DFT results

cubic SrTiO3 (Pm-3m), Er on Ti's site; DFT (r2SCAN); Bader charge of the Er atom (defect charge +1) 2.13 e; Bader charge of the Er atom (defect charge -1) 2.11 e
stibnite antimony(III) sulfide (Pnma), Er_Sb, on the 4c site with 5 S neighbours at a mean 2.70 Å; r²SCAN+rVV10; Bader charge of the Er atom (defect charge +2) 1.96 e; Bader charge of the Er atom (defect charge 0) 1.97 e; Bader charge of the Er atom (defect charge -2) 1.94 e